DFT results

* amorphous In-Ga-Zn oxide (In:Ga:Zn = 1:3:2), Zn atom (bonded to 4 O; to 5 O without the defect; 2.65 Å from the defect) at an O vacancy holding two H (charge +2; as one H on metal and a hydroxyl; the missing O was bonded to 2 In, 1 Ga and 1 Zn; nearest metals Ga at 1.7 Å, In at 2.2 Å, Zn at 2.6 Å, In at 2.7 Å and Ga at 3.7 Å): LAK on r2SCAN geometries (remark: such values missed their lab check; a learned potential made the glass) quadrupole coupling C_Q of ⁶⁷Zn 27.4 MHz